Formula, Symmetry, Theory, Result
NiPo, P63/mmc, DFT (LDA), "elastic modulus C13 82.93 GPa; elastic modulus C33 144.3 GPa; elastic modulus C44 44.46 GPa; Poisson's ratio (Hill) 0.337; polycrystalline longitudinal elastic wave velocity v_l 3.726 km s⁻¹; speed of sound (shear waves, polycrystal) 1.849 km s⁻¹"
CrPdAu2, P4/mmm, DFT-r2SCAN, elastic modulus C13 136.3 GPa; elastic modulus C33 183.4 GPa; elastic modulus C44 71.15 GPa; largest single-site spin moment (m_max) 3.892 μB; Poisson's ratio (Hill) 0.369; polycrystalline longitudinal elastic wave velocity v_l 3.811 km s⁻¹
tetragonal Cs2SeF4Cl2, "I4/m, #87", DFT-PBEsol, "elastic modulus C13 -0.93 GPa; elastic modulus C33 7.99 GPa; elastic modulus C44 2.77 GPa; Poisson's ratio (Hill) 0.048; polycrystalline longitudinal elastic wave velocity v_l 1.595 km s⁻¹; speed of sound (shear waves, polycrystal) 1.099 km s⁻¹"
trigonal Co4NiCu, "P3m1, #156", DFT-PBEsol, elastic modulus C13 123.5 GPa; elastic modulus C33 404.9 GPa; elastic modulus C44 82.43 GPa; largest single-site spin moment (m_max) 1.669 μB; Poisson's ratio (Hill) 0.310; polycrystalline longitudinal elastic wave velocity v_l 6.140 km s⁻¹
tetragonal Ir2CuZn, "P4mm, #99", DFT-PBEsol, "elastic modulus C13 179.9 GPa; elastic modulus C33 227.9 GPa; elastic modulus C44 118.4 GPa; Poisson's ratio (Hill) 0.302; polycrystalline longitudinal elastic wave velocity v_l 4.701 km s⁻¹; speed of sound (shear waves, polycrystal) 2.502 km s⁻¹"
tetragonal PtNi2Ga, "I-4m2, #119", DFT-PBEsol, "elastic modulus C13 196.4 GPa; elastic modulus C33 276.2 GPa; elastic modulus C44 91.63 GPa; Poisson's ratio (Hill) 0.360; polycrystalline longitudinal elastic wave velocity v_l 4.911 km s⁻¹; speed of sound (shear waves, polycrystal) 2.295 km s⁻¹"
Zr2VCu3, R-3m, DFT-HSE06, elastic modulus C13 69.04 GPa; elastic modulus C33 179.3 GPa; elastic modulus C44 42.86 GPa; highest Γ-point phonon frequency of the simulation cell 279.1 cm-1; largest single-site spin moment (m_max) 2.555 μB; Poisson's ratio (Hill) 0.365
Fe2CoPt2Ni, P4mm, DFT-PBEsol, elastic modulus C13 173.9 GPa; elastic modulus C33 313.4 GPa; elastic modulus C44 135.2 GPa; largest single-site spin moment (m_max) 2.853 μB; Poisson's ratio (Hill) 0.294; polycrystalline longitudinal elastic wave velocity v_l 5.242 km s⁻¹